Simulation summary

Crystal; Symmetry; Case; Functional; Result
monoclinic ordered W0.5Mo0.5O3; Pm; -; rVV10; "minimum first-shell coordination distance d_min of Mo 1.686 Å; first-shell Mo bond distance (max.) 2.133 Å"
Li2FCl; P4/mmm; -; HSE06@PBE; theoretical minimum direct band gap 7.871 eV
cubic GdPtHgZn; F-43m; -; DFT (PBE); "density 12.50 g cm⁻³; mean nearest-neighbour (NN) spacing 2.988 Å; cell parameter a 6.900 Å; ⟨d_NN⟩ (Zn site, 8-fold coordination) 2.988 Å"
MgCdSn2O6; R3; +5.4% shear strain between [11-20] and [0001]; HSE06@PBE; theoretical minimum direct band gap 3.186 eV